[DFT (r2SCAN)] TaPd5Al [P4/mmm, #123], neutral tantalum monovacancy (VTa), 28-atom supercell, referenced to the pure elements: defect formation enthalpy ΔHf = 2.13 eV
[DFT (PBEsol)] Mg3Sc4Al [P4/mmm, #123], neutral magnesium monovacancy (VMg) (14-fold site), 32-atom supercell, referenced to the pure elements: defect formation enthalpy ΔHf = 1.77 eV
[r2SCAN+SOC] Sn2Si4C3Ge3 [P1, #1], neutral tin antisite on the germanium site (SnGe) (next to 3 Si and 1 Sn), 24-atom supercell, referenced to the pure elements (remark: doubtful: it includes the strain energy of another functional's geometry): defect formation enthalpy ΔHf = 1.07 eV
[DFT (PBEsol)] BaAl2Ti2O8 [P-3], neutral Ti-on-Al antisite, 26-atom cell, from the pure elements: defect formation enthalpy ΔHf = 1.04 eV
[DFT-LDA] KCNS [Pbcm, #57], neutral sulfur monovacancy (VS), 32-atom supercell, referenced to the pure elements (remark: doubtful: it includes the strain energy of another functional's geometry): defect formation enthalpy ΔHf = 1.94 eV
[rVV10] Cd2HgZn5S8 [P1, #1], neutral zinc monovacancy (VZn) (site 1 of 5), 32-atom supercell, referenced to the pure elements (remark: doubtful: it includes the strain energy of another functional's geometry): defect formation enthalpy ΔHf = 3.76 eV
[DFT (r2SCAN)] Sc3InN4 [Cmmm, #65], neutral nitrogen monovacancy (VN) (site 1 of 4), 32-atom supercell, referenced to the pure elements: defect formation enthalpy ΔHf = 2.90 eV
[SevenNet-l3i5 (machine-learned potential)] La2H5 [I41/amd, #141], neutral native hydrogen interstitial (H_i), supercell of 28 atoms, under hydrogen-rich conditions: defect formation enthalpy ΔHf = -0.36 eV
[vdW-DF3-opt2] HfNbTe4 [P-3m1, #164], neutral niobium monovacancy (VNb), 24-atom supercell, referenced to the pure elements: defect formation enthalpy ΔHf = 2.14 eV
[r2SCAN+D3(BJ)] V2ZnN [R-3m, #166], neutral nitrogen monovacancy (v_N), 28-atom supercell, referenced to the pure elements: defect formation enthalpy ΔHf = 3.07 eV
[PET-MAD-S 1.6 (machine-learned potential)] La5Pd2Au [I4/mcm, #140], neutral lanthanum monovacancy (VLa) (12-fold site), 32-atom supercell, referenced to the pure elements (remark: doubtful: it relaxed to a cell whose proportions differ from the given one's by over 8%): defect formation enthalpy ΔHf = 1.07 eV
[DFT (r2SCAN)] Fe2CoNi5 [Pbam, #55], neutral nickel monovacancy (VNi) (site 3 of 3), 32-atom supercell, referenced to the pure elements: defect formation enthalpy ΔHf = 2.01 eV